DFT results

Within PBEsol on r2SCAN geometries, Os diffusion via vacancies in metallic rhodium (Fm-3m) (occupying the Rh lattice site, associated with a missing Rh atom) is found to have a μ(Os) at the transition state of 0 μ_B.